Q: What does PBE0-D4//rev-vdW-DF2 give for the sublimation 1/2 Cu2(C12H30N5Si2)2(s) → CuC12H30N5Si2(g) (C12H30N5Si2 has SMILES CN(C)C(=N[Si](C)(C)C)N=C([N-][Si](C)(C)C)N(C)C) (molecular crystal, space group C2/c, 2 formula units per primitive cell) (remark: the same calculation in rev-vdW-DF2 missed its lab check on differences between like compounds)?
A: The sublimation energy at 0 K without ZPE is 216.3 kJ/mol and the ΔH_sub(298 K) estimated as ΔE_static − 2RT is 211.3 kJ/mol.